Calculated properties

BaGe$_{2}$O$_{6}$Pb (#123), in the unit cell of BaPbSn$_{2}$O$_{6}$
functional: GGA-PBE
⟨d$_{NN}$⟩: 2.234 Å
mean bond length between the Ge site and its 6 nearest neighbours: 2.079 Å

NbO$_{5}$Ta (#6), +2.4% biaxial strain in (010), no Poisson relaxation
functional: GGA-PBE
⟨d$_{NN}$⟩: 1.934 Å
shortest center-to-vertex distance in the Ta coordination polyhedron: 1.946 Å
distance from Ta to its farthest first-shell neighbor: 2.211 Å

AlCd$_{2}$Ru (#6), in the unit cell of NiCd$_{2}$Al
functional: GGA-PBEsol
⟨d$_{NN}$⟩: 2.594 Å
mean bond length between the Ru site and its 10 nearest neighbours: 2.708 Å

ordered Sn$_{0.5}$Ge$_{0.5}$Te (#8), applied [001]–[010] shear of +1.2%
functional: GGA-PBEsol
⟨d$_{NN}$⟩: 2.918 Å
shortest center-to-vertex distance in the Sn coordination polyhedron: 3.042 Å
distance from Sn to its farthest first-shell neighbor: 3.239 Å

SnCdO2 (P4/nmm), on the lattice of SnGeO2
functional: rev-vdW-DF2
⟨d$_{NN}$⟩: 2.197 Å
mean bond length between the Cd site and its 4 nearest neighbours: 2.167 Å

Te$_{4}$VW, two-dimensional crystal, in the unit cell of WMoTe$_{4}$
functional: GGA-PBEsol
⟨d$_{NN}$⟩: 2.670 Å
height difference Δz between the highest and lowest atoms: 3.661 Å
mean bond length between the V site and its 6 nearest neighbours: 2.669 Å

Ag$_{6}$Br$_{2}$STe (#5), in the unit cell of Ag$_{6}$STeI$_{2}$
functional: GGA-PBE
⟨d$_{NN}$⟩: 2.676 Å
mean bond length between the Br site and its 4 nearest neighbours: 2.925 Å

PdSi$_{2}$Ti (#26), +1% biaxial strain in (100), no Poisson relaxation
functional: GGA-PBEsol
⟨d$_{NN}$⟩: 2.463 Å
shortest center-to-vertex distance in the Pd coordination polyhedron: 2.454 Å
distance from Pd to its farthest first-shell neighbor: 2.818 Å

C$_{3}$Ge (#187), in the unit cell of SiC$_{3}$
functional: PBE+D3(BJ)
⟨d$_{NN}$⟩: 1.637 Å
mean bond length between the Ge site and its 3 nearest neighbours: 1.637 Å

GeHf$_{2}$O$_{8}$Sn (#65), +1% biaxial strain in (001), no Poisson relaxation
functional: GGA-PBEsol
⟨d$_{NN}$⟩: 1.992 Å
shortest center-to-vertex distance in the Sn coordination polyhedron: 2.057 Å
distance from Sn to its farthest first-shell neighbor: 2.105 Å

NbNiSi (#216), -2.25% biaxial strain in (111), no Poisson relaxation
functional: DFT-LDA
⟨d$_{NN}$⟩: 2.365 Å
shortest center-to-vertex distance in the Si coordination polyhedron: 2.362 Å
distance from Si to its farthest first-shell neighbor: 2.414 Å

AgAuSn$_{2}$ (#156), in the unit cell of AuCuSn$_{2}$
functional: r²SCAN
⟨d$_{NN}$⟩: 2.706 Å
mean bond length between the Ag site and its 8 nearest neighbours: 2.756 Å

zinc-blende ZnSe (#216), in the unit cell of MnSe
functional: GGA-PBEsol
⟨d$_{NN}$⟩: 2.519 Å
mean bond length between the Zn site and its 4 nearest neighbours: 2.519 Å

BiGeS$_{4}$Sb, two-dimensional crystal, in-plane uniaxial ε = +2%, ⊥ shortest lattice translation
functional: rev-vdW-DF2
⟨d$_{NN}$⟩: 2.674 Å
height difference Δz between the highest and lowest atoms: 10.03 Å
shortest center-to-vertex distance in the S coordination polyhedron: 2.515 Å
distance from S to its farthest first-shell neighbor: 3.152 Å
in-plane transverse strain: -0.473 %

LaO$_{6}$SrTlW (#216), in the unit cell of KSrLaWO$_{6}$
functional: GGA-PBE
⟨d$_{NN}$⟩: 2.203 Å
mean bond length between the Tl site and its 12 nearest neighbours: 3.050 Å

PdSn$_{4}$ (#68), in the unit cell of AuSn$_{4}$
functional: GGA-PBE
⟨d$_{NN}$⟩: 2.859 Å
mean bond length between the Pd site and its 8 nearest neighbours: 2.864 Å

CaO$_{6}$SrTa$_{2}$ (#121), +3% biaxial strain in (110), no Poisson relaxation
functional: GGA-PBEsol
⟨d$_{NN}$⟩: 2.154 Å
shortest center-to-vertex distance in the Ta coordination polyhedron: 2.005 Å
distance from Ta to its farthest first-shell neighbor: 2.072 Å

Al$_{5}$AsInN$_{5}$ (#156), in the unit cell of GaAl$_{5}$N$_{5}$As
functional: rVV10
⟨d$_{NN}$⟩: 1.973 Å
mean bond length between the In site and its 3 nearest neighbours: 2.103 Å

CsScCl4 (P42/nmc), +2% biaxial strain in the (001) plane, other dimensions held
functional: GGA-PBEsol
⟨d$_{NN}$⟩: 2.527 Å
shortest center-to-vertex distance in the Cl coordination polyhedron: 2.325 Å
distance from Cl to its farthest first-shell neighbor: 2.325 Å

CaTi2SnO6 (P4/mmm), on the lattice of PbTi2SnO6
functional: GGA-PBEsol
⟨d$_{NN}$⟩: 2.116 Å
mean bond length between the Ca site and its 12 nearest neighbours: 2.750 Å

scandium tantalate (ScTaO$_{4}$) (#13), in the unit cell of DyTaO$_{4}$
functional: GGA-PBEsol
⟨d$_{NN}$⟩: 1.987 Å
mean bond length between the Sc site and its 8 nearest neighbours: 2.408 Å

GaInSSe, two-dimensional crystal, in-plane ε$_{xx}$ = ε$_{yy}$ = +1.5%
functional: GGA-PBEsol
⟨d$_{NN}$⟩: 2.508 Å
height difference Δz between the highest and lowest atoms: 4.963 Å
shortest center-to-vertex distance in the Ga coordination polyhedron: 2.414 Å
distance from Ga to its farthest first-shell neighbor: 2.609 Å

Ge$_{6}$Si$_{5}$Sn (#5), +2% biaxial strain in (010), no Poisson relaxation
functional: GGA-PBEsol
⟨d$_{NN}$⟩: 2.444 Å
shortest center-to-vertex distance in the Si coordination polyhedron: 2.423 Å
distance from Si to its farthest first-shell neighbor: 2.473 Å

NaPd$_{3}$ (#139), +3% biaxial strain in (001), no Poisson relaxation
functional: GGA-PBEsol
⟨d$_{NN}$⟩: 2.834 Å
shortest center-to-vertex distance in the Pd coordination polyhedron: 2.834 Å
distance from Pd to its farthest first-shell neighbor: 2.870 Å